tetragonal Ti2Fe2Co2AlGa in P-4m2, on the lattice of Ti2Fe2Ir2AlGa
functional: HSE06 hybrid DFT
calculated energy band gap: 1.20 eV